DFT results

formula & space group & theory & remark & energy relative to the composition-weighted average of Sc₃BiO₆ and Al₃BiO₆ in their R3 forms [meV/atom] \\
\hline
ScAl₂BiO₆ & R3 & PBEsol0 & doubtful: it includes the strain energy of another functional's geometry & -45.23 \\